Simulation summary

HSE06 gives substitutional Mn on the W site with an adjacent H adatom in freestanding single-layer 2H-WS2 (remark: such values missed their lab check) a transition level above valence band (-1/-2) of 2.77 eV, a transition level below conduction band (-1/-2) of -0.41 eV and a transition level relative to the vacuum level (-1/-2) of -3.34 eV.
DD-RSH-CAM + a hydrogenic model with r2SCAN's band mass gives ruthenium at an interstitial site (Ru_i) in cubic In2O3 (remark: a lower state may be missing; less sure for a partly filled d or f shell; the host's gap may be too wide; this method missed its lab check) a transition level above valence band (+2/+1) of 3.58 eV, a transition level below conduction band (+2/+1) of 0.10 eV, a transition level above valence band (+1/0) of 3.65 eV and a transition level below conduction band (+1/0) of 0.03 eV.
PBEsol on r2SCAN geometries gives a single Sb atom inserted into an amorphous SiN:H network with 20 at.% H (mean over cells' lowest sites) (remark: not checked against measurements; the glass is a bond-switching model; the guest binds to a flaw of the glass in some cells) a transition level above valence band (+3/+2) of 0.45 eV, a transition level above valence band (+2/+1) of 0.46 eV, a transition level above valence band (+1/0) of 1.52 eV and a transition level above valence band (0/-1) of 1.63 eV.
G0W0@r2SCAN + r2SCAN relaxation energies predicts that tungsten at an interstitial site (W_i) in rhombohedral ordered PbZr0.5Ti0.5O3 [R3m, rhombohedral] (remark: a lower state may be missing; spin-orbit coupling matters here, and is left out; less sure for a partly filled d or f shell; the carriers may be the host's own; a charge may not be stable; the host's gap is unsure; a doubtful quasiparticle; not converged with the cell's size; not checked against measurements) has a transition level above valence band (-1/-2) of 3.57 eV.
PBEsol on r2SCAN geometries predicts that an extra Mg atom in organosilicate glass (SiCOH) with one methyl group to each Si (mean over cells' lowest sites) (remark: not checked against measurements; the glass is a bond-switching model) has a transition level above valence band (+2/0) of 2.85 eV.
HISS predicts that a boron–zinc defect pair (BSi–ZnSi) in diamond cubic Si (net spin 1 μB at charge 0 and 0 μB at charge -1) (remark: the spin is unsure; this method missed its lab check) has a transition level above valence band (0/-1) of 0.34 eV and a transition level below conduction band (0/-1) of 1.07 eV.
G0W0@r2SCAN + r2SCAN+rVV10 relaxation energies gives Ge on Mo's site in 2H-MoSe2 [P63/mmc] (remark: not converged with the cell's size; not checked against measurements) a transition level above valence band (-1/-2) of 0.93 eV.
HSE06 predicts that a native nitrogen interstitial (N_i) in wurtzite AlN [P6_3mc, hexagonal] (in its lowest form at each charge) (remark: not checked against measurements) has a transition level above valence band (+1/0) of 2.20 eV, a pressure coefficient of the transition level's height above the valence band (+1/0) of -4 meV/GPa and a pressure coefficient of the transition level's depth below the conduction band (+1/0) of 48 meV/GPa.